First-principles data

ZrMn4Al8 [I4/mmm], (101) surface, ending in half a plane of Al over ZrMn2Al2 by r2SCAN → vacuum work function 4.2 eV
Au₂NpSi₂ (101) surface [I4/mmm], top layer Np, then Au by r2SCAN → vacuum work function 2.5 eV
BiIn₃Te (100) surface [P2₁/m], top layer half a layer of In, then In and Bi by r²SCAN+rVV10 → vacuum work function 4.1 eV
Ni2TiIn [Fm-3m], (111) surface, ending in Ti over Ni by r2SCAN → vacuum work function 3.1 eV
elemental tantalum (Ta) [Im3̄m], (211) surface, top layer half a layer of Ta, then Ta by r2SCAN → vacuum work function 4.2 eV [experiment: work function = 4.352 eV (bcc, single crystal, (211) face)]
K₂Cs (101̄1) surface [P6₃/mmc], top layer Cs, then K by r2SCAN → vacuum work function 2.1 eV
Zn₃LaCa (110) surface [Cmcm], top layer La, then Ca by r2SCAN → vacuum work function 2.6 eV
TmCo2B2C [I4/mmm], (001) surface, ending in B over 2 Co by r2SCAN → vacuum work function 5.5 eV
inverse Heusler Mn2RhGa [F-43m], (100) surface, ending in MnGa over MnRh by r2SCAN → vacuum work function 3.8 eV
FeMn₃Ta₄ (010) surface [Pmmm], top layer Ta₂MnFe, then Ta₂Mn₂ by r2SCAN → vacuum work function 4.7 eV
PtYGe (100) surface [Pnma], top layer half a layer of Y, then Ge, Pt, Pt, Ge and 2 Y by r2SCAN → vacuum work function 2.5 eV
ditantalum carbide (Ta₂C) [Pnnm], (100) surface, top layer half a layer of C, then 2 Ta by r2SCAN → vacuum work function 5.1 eV